Simulation summary

According to diffusion Monte Carlo on cohesion (with LDA's fixed nodes, against r²SCAN), cubic Na3SbTe3 (space group P213, no. 198) has a cohesive energy correction ΔE_coh from diffusion quantum Monte Carlo of 0.08 eV atom⁻¹. At the diffusion Monte Carlo on cohesion (with LDA's fixed nodes, against r²SCAN+rVV10) level, cubic As (space group I213, no. 199) shows a cohesive energy correction ΔE_coh from diffusion quantum Monte Carlo of -0.21 eV atom⁻¹. According to diffusion Monte Carlo on cohesion (with LDA's fixed nodes, against r²SCAN), monoclinic Ca4O9P2 (space group P21, no. 4) has a cohesive energy correction ΔE_coh from diffusion quantum Monte Carlo of -0.13 eV atom⁻¹. According to diffusion Monte Carlo on cohesion (with LDA's fixed nodes, against r²SCAN+rVV10), orthorhombic CsS4 (space group Pbcm, no. 57) has a cohesive energy correction ΔE_coh from diffusion quantum Monte Carlo of -0.23 eV atom⁻¹. According to diffusion Monte Carlo on cohesion (with LDA's fixed nodes, against r²SCAN), orthorhombic Rb2S (space group Pnma, no. 62) has a cohesive energy correction ΔE_coh from diffusion quantum Monte Carlo of 0.09 eV atom⁻¹. At the diffusion Monte Carlo on cohesion (with LDA's fixed nodes, against r²SCAN) level, arsenolite (As4O6) shows a cohesive energy correction ΔE_coh from diffusion quantum Monte Carlo of -0.01 eV atom⁻¹. At the diffusion Monte Carlo on cohesion (with LDA's fixed nodes, against r²SCAN+rVV10) level, antimonselite (Sb2Se3) shows a cohesive energy correction ΔE_coh from diffusion quantum Monte Carlo of -0.21 eV atom⁻¹. At the diffusion Monte Carlo on cohesion (with LDA's fixed nodes, against r²SCAN) level, rhombohedral YOF (space group R-3m) shows a cohesive energy correction ΔE_coh from diffusion quantum Monte Carlo of 0.09 eV atom⁻¹. At the diffusion Monte Carlo on cohesion (with LDA's fixed nodes, against r²SCAN) level, calcite-type AlBO3 (space group R-3c) shows a cohesive energy correction ΔE_coh from diffusion quantum Monte Carlo of 0.01 eV atom⁻¹. At the diffusion Monte Carlo on cohesion (with LDA's fixed nodes, against r²SCAN) level, monoclinic CsSbSe2 (space group P21/c, no. 14) shows a cohesive energy correction ΔE_coh from diffusion quantum Monte Carlo of 0.03 eV atom⁻¹. At the diffusion Monte Carlo on cohesion (with LDA's fixed nodes, against r²SCAN) level, Mg2SbN3 (space group C2/m) shows a cohesive energy correction ΔE_coh from diffusion quantum Monte Carlo of 0.00 eV atom⁻¹. According to diffusion Monte Carlo on cohesion (with LDA's fixed nodes, against r²SCAN), chalcopyrite MgSiAs2 (space group I-42d) has a cohesive energy correction ΔE_coh from diffusion quantum Monte Carlo of -0.03 eV atom⁻¹.